DFT results

[r²SCAN with half a core hole] amorphous InGaZnO4 (cooled at 270 K/ps), O atom (neighbours Ga at 1.84 Å (which has 4 O), In at 2.07 Å (5 O), In at 2.17 Å (5 O)), defect-free, quenched sample 1, 1 eV broadening, energy scale calibrated to ZnO's measured peak (remark: not checked against measurements; a learned potential made the glass): absolute height of the 1st of 5 peaks in the oxygen K-edge absorption spectrum = 1.09 Mb, O K-edge XAS peak cross-section (peak 2 of 5) = 0.98 Mb, oxygen K-edge X-ray absorption cross section at peak 3 of 5 = 0.91 Mb, σ_peak (O K-edge, peak 4 of 5) = 0.64 Mb, σ_peak (O K-edge, peak 5 of 5) = 0.56 Mb